Computed values

GaAl$_{4}$N$_{2}$As$_{3}$ (space group I$\bar{4}$m2, no. 119), at a pressure of 6 GPa by r²SCAN → relative volume change -5.091 %
CoPt$_{2}$Pd$_{2}$ (space group I4/mmm, no. 139), at a pressure of 10 GPa by GGA-PBEsol → relative volume change -3.750 %
SnSe (stannous selenide) (space group I4/m, no. 87), at a pressure of 2 GPa by HSE06 → relative volume change -11.20 %
CoIr$_{3}$Ge$_{2}$ (space group P$\bar{6}$m2, no. 187), at a pressure of 2 GPa by r²SCAN → relative volume change -0.720 %